DFT results

HISS gives the (V_Ga–S_O) defect complex in monoclinic Ga2O3 (Ga site with 4 O neighbours at a mean 1.84 Å and O site with 3 Ga neighbours at a mean 1.91 Å, magnetic moment 1 μ_B at q = -2 and 0 μ_B at q = -3) (remark: one charge is never the lowest (negative U); the host also self-traps holes; such values missed their lab check) a vertical emission energy for recombination of a valence band hole with the defect in charge state -3 of 2.58 eV and an E_abs for hole photoemission to the valence band from q = -2 (vertical) of 4.69 eV. harmonic transition-state theory on optB88-vdW//rev-vdW-DF2 gives the reaction Ru(PhEt)* → Ru(cyclo[C(CH2CH2)CHCHCHCHCH])* + H* on Ru(10-15) (PhEt: ethylbenzene) (remark: the same calculation in rev-vdW-DF2 missed its lab check on barriers; an adsorbate's ring lies on the surface, and has nearly left its metal) a log₁₀ of the forward rate constant kf (s⁻¹) at 200 °C of 9.0, a log₁₀ of the forward rate constant kf (s⁻¹) at 300 °C of 9.6 and a log₁₀ of the forward rate constant kf (s⁻¹) at 400 °C of 10.1. PBEsol ΔSCF on r²SCAN+rVV10 geometries predicts that an N atom (bonded to H and 2 C, and to W of the surface) of intact adsorbed HNMe2 on bare (110)-oriented tungsten surface (θ = 0.88 nm⁻²) (remark: its lab check passed, but had no case like this) has a N 1s core-level binding energy relative to EF (calibrated against one experimental peak) of 400.16 eV. RPBE//rev-vdW-DF2 gives the deposition of MoSi2(s) from MoF5(g) and 13/4 SiH3N(CH3)2(g), releasing 5/4 SiF4(g), 13/4 HN(CH3)2(g) and 13/4 H2(g) (remark: this method missed its lab check, putting depositions too far uphill) a ΔE_elec of reaction of -6.32 eV, a Gibbs free energy change at 200 °C for gaseous reactants and products each at 1 bar of -7.69 eV, a Gibbs free energy change at 300 °C for gaseous reactants and products each at 1 bar of -7.99 eV and a Gibbs free energy change at 400 °C for gaseous reactants and products each at 1 bar of -8.30 eV. LC-ωPBE-D3(BJ)/SMD//B3LYP-D4 predicts that the aqueous-phase oxidation of Ga(OH)2(H2O)-AsH2 (a model cluster for GaAs) with H2O2 at the Ga-As bond (stepwise oxidative pathway, 1 M etchant, 3 added explicit waters) (remark: this method missed its lab check; the change with temperature is unreliable; B3LYP-D4 and ωB97M-V disagree, so the saddle may be misplaced; the metal has fewer neighbors than in many solids, so may react far more easily than its film; the metal may hold too few waters; ωB97M-V's barriers on metals are below measured ones) has a log10(k_Eyring/s⁻¹) per bond at 80 °C with 1 mol/L etchant of -9.7. HSE06 on r²SCAN geometries gives an O atom (bonded to 2 In and 2 Ga; 3.68 Å from the defect) at interstitial H (charge +1; as a hydroxyl; nearest metals Ga at 2.4 Å, In at 2.6 Å, In at 2.7 Å, Zn at 2.8 Å and In at 3.0 Å) in amorphous In-Ga-Zn oxide (In:Ga:Zn = 3:1:1) (remark: such values missed their lab check; a learned potential made the glass) a nuclear quadrupole coupling constant C_Q of ¹⁷O of 3.00 MHz. r²SCAN on HSE06 geometries gives the (Si_In–O_P) defect complex in zinc-blende InP (space group F-43m, cubic) (charge +1, spin 1/2, about Cs symmetry, nucleus: In with 4 P at 2.55 to 2.59 Å, 4.19 Å from the atom with the most spin, mean of 2 alike) (remark: this charge is never the stable one; the isotropic part lacks core polarization; in a test radical the isotropic part was over 25% off the all-electron value) an isotropic part of the ¹¹⁵In hyperfine interaction of 62.2 MHz and a ¹¹⁵In dipolar hyperfine coupling T (A∥ = A_iso + 2T) of 2.77 MHz. rev-vdW-DF2 gives the CH3C(O)O adsorbate on Ir(100) a net Bader charge of the adsorbate of -0.45 e, a work function change upon adsorption at one adsorbate per 1.19 nm² of -0.75 eV and an ω_max of the adsorbate (harmonic) of 3076 cm^-1.